Calculated properties

When Cd8Te3SSe4 (R3m) is calculated with PET-OMat-S (machine-learned potential), the elastic constant C44 is 11.68 GPa, the highest zone-centre vibration of the computed cell is 227.1 cm⁻¹, the energy of mixing from Cd2SSe and Cd2TeSe in the R3m structure is 6.516 meV/atom, the Poisson's ratio (Hill average) is 0.347, the longitudinal speed of sound in a polycrystal is 3.310 km/s and the transverse speed of sound in a polycrystal is 1.601 km/s.
When the (110) face of HfSi$_{4}$Ti (F222) (4.2 Å thick layer) is calculated with DFT-PBEsol, the surface energy is 2.14 J/m².
We ran PBE+D3 on Al4PAs3 (Cm) and found that its formation energy is -0.51 eV per atom.
When the (111) face of body-centered cubic Nb (4.7 Å thick layer) is calculated with rev-vdW-DF2, the density of states within about 0.2 eV of the Fermi level is 0.863 states/eV per atom.
We ran DFT (LDA) on the (110) face of elpasolite Cl$_{6}$Cs$_{2}$KSc (11.7 Å thick layer) and found that its calculated smallest direct gap is 3.523 eV.
We ran SCAN on the (0001) face of layered hexagonal AlN (18.8 Å thick layer) and found that its ionization energy is 5.28 eV. In the lab, AlN (P63mc) shows an ionisation energy of 9.5 eV (air-exposed epitaxial film, unchanged after sputter and anneal, synchrotron ARUPS).
We ran PET-OMat-S+D3(BJ) (machine-learned potential) on AsBi$_{2}$I$_{4}$S$_{4}$Sb (Pm) and found that its volume is 28.9 Å³ per atom.
We ran PBE+U on CoF$_{3}$ (R$\bar{3}$c) (remark: not the ground state) and found that its magnetic moment is 1.00 μB per atom.